formula & system & functional & remark & result \\
\hline
isolated slab with 8 metal-atom layers built from bulk ferroelectric Pca21 ZrO2 in the (011) orientation & polar axis along c, 2 O per surface replaced by 2 F each, per 38 Å² cell & r2SCAN+rVV10 & not checked against measurements; it may have no barrier to the lower form; only metastable; the k-mesh can miss a band edge & E_vac − E_CBM(bulk) at the positive polar face 4.42 eV; electron affinity of the P− face measured from the bulk EC 5.88 eV \\
a free-standing (110) film of 3 cation layers cut from monoclinic (P21/c) HfO2 & bare & HSE06 on r2SCAN+rVV10 geometries & not checked against measurements; it may have no barrier to the lower form; only metastable; the k-mesh can miss a band edge & electron affinity χ referenced to the bulk CBM on the side with the higher vacuum level 1.14 eV; electron affinity from the bulk CBM at the surface with the lower vacuum level 1.02 eV \\
freestanding Hf0.5Zr0.5O2 membrane with (-101) faces and 8 cation layers, derived from the monoclinic P21/c polymorph & alternating Hf/Zr planes, under +3% in-plane biaxial strain, no adsorbates & one-shot HSE06 on r2SCAN+rVV10 orbitals and geometries & not checked against measurements; the k-mesh can miss a band edge & electron affinity from the bulk CBM, averaged over both surfaces 1.73 eV \\